ordered Ga0.75Al0.25P0.25As0.75 (No. 25), (001) in-plane biaxial strain of +0.5% / r2SCAN+D4 / low-frequency dielectric constant: 12.1
PtAl (No. 62) / DFT (LDA) (remark: doubtful: it includes the strain energy of another functional's geometry) / enthalpy of formation: -0.95 eV per atom; vs expt.: PtAl (P213): formation enthalpy = -47.95 kcal/mol (298 K)
Na2PbGeTe3Se (Cm) / DFT-r2SCAN / calculated VBM–CBM gap: 1.02 eV
ordered In0.25Al0.75Sb (No. 121), (100) in-plane biaxial strain of -1% / DFT-HSE06 / calculated E_g^dir: 1.736 eV